Crystal & Space group & Functional & Remark & Result \\
\hline
Sc3Mg3Pd2Au & P-62m & r2SCAN meta-GGA & metallic, and in good metals electrons carry most of the heat & K/μ 6.50; P-wave velocity V_P 4.21 km s⁻¹; transverse speed of sound 1.50 km s⁻¹; average elastic wave velocity v_m 1.71 km s⁻¹; Debye temperature (Θ_D) 189 K; minimum lattice thermal conductivity 0.55 W/(m·K) \\
Sr3Mg2Ga4 & C2/m & r2SCAN meta-GGA & - & worst-axis resistivity scaling figure of merit ρ_0 × λ 41.1 ×10⁻¹⁶ Ω m² \\